Within GLLB-SC, SiGeO4 (Cmmm) (-0.75% biaxial strain in the (001) plane) is found to have a calculated E_g of 5.5 eV. Within PBE, fluorite-type PtGa₂ (-0.8% biaxial strain in the (001) plane) (remark: without LO-TO splitting) is found to have a highest Γ-point phonon frequency of 167 1/cm. Within PBEsol, the Fe-Co-Mn-Ni compound FeCo₂MnNi₄ (P4̄m2, #115) is found to have an E_f of 0.0 eV atom⁻¹. Within PET-MAD-S 1.6 (machine-learned potential), TaVS₅ (tantalum vanadium sulfide) (Pmm2, #25) is found to have a volume per atom of 28 Å^3/atom. ordered AlP₀.₂As₀.₆Sb₀.₂ (Cm, #8) was studied in PBEsol (remark: doubtful), where its average electron effective mass equals 0.32 m₀. Zr3GeO8 (I-42m) (-1.6% biaxial strain in the (001) plane) was studied in HSE06@PBE, where its calculated direct band gap equals 6.343 eV. Within HSE06@PBE, HfO2 (P42/nmc) (-3% biaxial strain in the (110) plane, other dimensions held) is found to have a calculated E_g of 6.3 eV. In experiments on unstrained HfO2 (phase not stated), the band gap is 5.55 eV. Within PBE, Y₂InN₃ (yttrium indium nitride) (P3̄m1, #164) (-1% uniaxial strain along [0001]) is found to have an energy relative to the unstrained structure of 1.295 meV per atom and a uniaxial stress (tension positive) of -2.747 GPa.